{"compound": "Ti3VGa4", "space_group": "Pmma, orthorhombic", "method": "r2SCAN", "crystal density [g/cm^3]": 6.49, "energy relative to competing phases [meV per atom]": 3, "cohesive energy Ec [eV/atom]": 4.23, "DOS at EF [per eV per atom]": 0.49}
{"compound": "Rb3Al11O18", "space_group": "P21/m", "method": "r2SCAN+rVV10", "crystal density [g/cm^3]": 3.68, "energy relative to competing phases [meV per atom]": 48, "cohesive energy Ec [eV/atom]": 6.09}
{"compound": "NaPb2BiSe4", "space_group": "C2/m, monoclinic", "method": "r2SCAN+rVV10", "crystal density [g/cm^3]": 7.19, "energy relative to competing phases [meV per atom]": 8, "cohesive energy Ec [eV/atom]": 3.34}
{"compound": "LiNi5Sn3", "space_group": "P6_322, hexagonal", "method": "r2SCAN", "crystal density [g/cm^3]": 8.69, "energy relative to competing phases [meV per atom]": 63, "cohesive energy Ec [eV/atom]": 4.01, "DOS at EF [per eV per atom]": 0.36}